Computed values

Task: estimate the r²SCAN result for Cu₂Hf₃Zr (Cm, #8) (remark: doubtful: it includes the strain energy of another functional's geometry).
Answer: energy of mixing from CuZr2 and CuHf2 in the C2/m structure 5.357 meV/atom